Calculated properties

[revTPSS] rhombohedral sodium yttrium fluoride (NaYF4) [R-3m], +1.5% strain along the [0001] axis, no transverse cell relaxation: calculated min. direct gap = 7.057 eV